LAK on r2SCAN geometries gives a Zn atom (bonded to 4 O; 3.73 Å from the defect) at an O vacancy holding one H (charge +1; as H on metal; the missing O was bonded to 2 In and 1 Ga; nearest metals Ga at 1.9 Å, In at 2.1 Å, In at 2.5 Å, Ga at 3.3 Å and In at 3.7 Å) in InGaZnO4 (amorphous, low density, 4.75 g/cm³) (remark: such values missed their lab check; a learned potential made the glass) a ⁶⁷Zn quadrupolar coupling constant C_Q of -21.9 MHz.

hybrid DFT (HSE06) gives Sn on Zn's site next to a vacancy of Zn in wurtzite ZnO (P63mc) (charge +2, spin 1, about Cs symmetry, nucleus: O with 3 Zn at 2.00 to 2.02 Å, with the most spin, mean of 2 alike) an a_iso(¹⁷O) of -26.8 MHz, an anisotropic ¹⁷O hyperfine coupling constant b (A∥ = a + 2b) of -63.8 MHz, a ¹⁷O C_Q of -13.6 MHz, a η_Q of 0.02, a Voronoi atomic spin population ρ of 0.876 electrons and a local s-channel spin population (PAW-sphere projection) of 0.013 electrons.

r2SCAN+rVV10 gives the reaction Si-C + NH3 → Si-NH2 + H-C of one molecule with one Si-C bond in non-crystalline SiOCN with 11 atom % H (represented by Si40O40N18C10H14) (at one 1.84 Å bond picked as typical, with the attacked Si bonded to 1 O and 3 C, and the leaving C to 2 H and 2 Si at angles of 105°, 109° and 114° to the bond, at the transition state) (remark: the glass is a bond-switching model) an imag. freq. (rest of host fixed) of 1318 cm^-1, a leaving-group distance d(Si–C_lg) at the attacked Si of 2.55 angstrom, a r(Si_attacked–N_molecule) of 1.83 angstrom, a distance of the transferred hydrogen atom from the molecule's nitrogen atom of 1.22 angstrom and a separation between the departing carbon and the hydrogen being transferred of 1.43 angstrom.

DFT (LDA) gives perovskite SrTiO3 with 7 Hf for Ti in 8 formula units (one quasi-random cell, stress-free, space group P-1, pseudocubic axes a ≤ b ≤ c, single domain at 0 K and fixed strain) (remark: the same calculation in r2SCAN+rVV10 missed its lab check; omits the quantum motion that keeps real SrTiO3 non-polar) an average total (electronic + ionic) dielectric constant of 41.8, a total (electronic + ionic) dielectric constant along a of 42.6, a b-axis static k value of 43.3 and a static relative permittivity along the c axis of 39.5.

r2SCAN ΔSCF on r2SCAN+rVV10 geometries gives an N atom (in C2H6N; bonded to 2 C, and to Si of the surface) of reacted Sn(NMe2)4 (split into C6H19N3Sn (with H from the slab, on Si) and C2H6N (on Si)) on Si(100)(2×1) with 0.5 ML OH and 0.5 ML H paired on each dimer, with OH confined to one side of the row (coverage 0.85 per nm²) (remark: its lab check passed, but had no case like this; other products may be lower) a N 1s core-level binding energy (CLBE, from the surface's pre-adsorption vacuum level, aligned to one measured peak) of 402.96 eV.

DFT (r2SCAN) gives a Zn atom (bonded to 4 O; 2.44 Å from the defect) at interstitial H (charge +1; as a hydroxyl; nearest metals Zn at 2.4 Å, Ga at 2.6 Å, Ga at 2.6 Å, Zn at 2.8 Å and Zn at 2.8 Å) in amorphous ternary oxide containing gallium and zinc in a mole ratio of 5 to 1 (remark: such values missed their lab check; a learned potential made the glass) a ⁶⁷Zn quadrupolar coupling constant C_Q of 33.0 MHz and an asymmetry parameter η of the electric field gradient tensor of 0.08.

HSE06-D3(BJ) on r2SCAN+rVV10 geometries gives bilayer α-In2Se3 with oppositely polarized layers (tetrahedral sides inward) in AcBbA BcCaB registry (at -4% biaxial strain, sites lettered from the bottom, anions in capitals) (remark: not checked against measurements; a layer's own planes slip at some shifts, so it may keep its form only by symmetry) an electrostatic potential step Δφ across the slab (vacuum above minus below) of -8.1 mV.

HSE06-D3(BJ)//r2SCAN+rVV10 with a ωB97M-V cluster correction predicts that the reaction Ge2H6(g) → GeH3* + GeH3* (dissociative adsorption) at the two atoms of one dimer (bare Si and bare Si) on Si(001)-(2×1) with H on the surrounding sites and one subsurface C atom right under the reaction site (2.36 nm² cell) (remark: not checked against measurements) has an adsorption energy before reaction (negative if bound) of -0.63 eV and a reaction energy with the separated reactants as the zero of energy, to the product of -2.82 eV.

r2SCAN+rVV10 gives rutile-type TiO2 with 2 substitutional Al on the Ti sublattice and 1 vacancy on the O sublattice per 16-formula-unit cell (one quasi-random cell, stress-free, space group Cm, the ideal rutile cell's axes a ≤ b) (remark: this method missed its lab check; the cell is polar, so this may be a frozen ferroelectric's response; undoped rutile TiO2 comes out much too soft) a soft phonon frequency for polarization along a of 60 cm^-1, a soft phonon frequency for polarization along b of 60 cm^-1, a soft-mode frequency ω_s in the c direction of 81 cm^-1, a soft-mode dielectric strength normalised to the sum over all polar phonons (E ∥ a) of 0.62, a soft-mode fraction of the ionic dielectric constant along b of 0.62 and a relative weight of the soft mode in the phonon part of the permittivity (E ∥ c) of 0.27.

PBE0-D3(BJ) predicts that gaseous VEtCl3 has a μ of 2.30 D, an ε_HOMO of -7.56 eV, a calculated HOMO-LUMO energy gap of 3.65 eV, a zero-point correction of 178.2 kJ mol⁻¹, an absolute entropy at 298 K (standard state) of 417 J/(mol K) and a strongest IR band position (harmonic) of 487 cm^-1.

HISS gives an O-vacancy defect with NH added, near the a-SiO2/a-InGaZnO4 heterointerface (0.8 Å into the amorphous InGaZnO4 from interface 1) (remark: one site in one model; a lower structure may be missing; includes a wider rearrangement of the stack; not checked against measurements) a passivation reaction energy (exothermic negative), chemical potentials from N2 and H2 molecules, Fermi level at midgap of amorphous InGaZnO4 of 1.09 eV and a passivation reaction energy ΔE (reactant NH3, product H2, negative if exothermic), E_F at amorphous InGaZnO4 midgap of 2.32 eV.

PBEsol on rescaled r2SCAN geometries predicts that a self-supporting film (orientation (100), thickness 0.44 nm) of RuSi (Pm-3m, #221) (3 atomic layers, both faces Si-terminated) (remark: this method missed its lab check on elements' work functions) has a workfunction ϕ of 5.10 eV.

transition-state theory on HSE06-D3(BJ)//r2SCAN+rVV10 predicts that Mo(CO)6 adsorbed on Si0.5Ge0.5(100)-(2×1), with one H on each dimer atom (1.22 nm² cell, gas at 10 Pa) (remark: not checked against measurements; one random arrangement of the alloy) has a base-10 logarithm of the equilibrium fractional coverage of the intact adsorbate at 250 °C, without reactions of -8.0.

transition-state theory on optB88-vdW//r2SCAN+rVV10 predicts that the reaction [C5H6O2]H* + HfCp(NMe2)3 → [C5H6O2]Hf(C5H5)(NMe2)2* + HNMe2 (HfCp(NMe2)3 = (cyclopentadienyl)tris(dimethylamido)hafnium) at a full inhibitor layer of acetylacetone (enol) (bound by Hacac → C5H7O2* + ½ H2; 2.5 per nm²) on clean ruthenium (0001) surface (1.57 nm² cell, gas at 10 Pa) (remark: not checked against measurements; with estimated vibrations) has a log₁₀ of the net reaction rate per surface site (s⁻¹) at 150 °C, side reactions ignored of -1.5, a log₁₀ of the net reaction rate per surface site (s⁻¹) at 250 °C, side reactions ignored of -2.6 and a log₁₀ of the net reaction rate per surface site (s⁻¹) at 350 °C, side reactions ignored of -3.3.

RPBE-D3//r2SCAN+rVV10 gives tBuNH2 adsorbed on amorphous SiO2 with 4.1 OH per nm² (coverage 0.69 per nm², reacted: C4H12N (with H from the surface, unbound)) (remark: the same calculation in r2SCAN+rVV10 missed its lab check; one small patch, and a learned potential made the glass; the surface is metastable, as it has a lower form; other products may be lower) an adsorption energy of the reacted state relative to the gas-phase molecule (negative if exothermic) of -1.29 eV.

r2SCAN-D4//ωB97X-D3(BJ) gives the gas-phase ion-pair formation e⁻ + Si(vinyl)Cl2 → SiCl2⁻ + C2H3⁺ + e⁻ (remark: not checked against measurements) a thermochemical threshold at 0 K of 9.88 eV.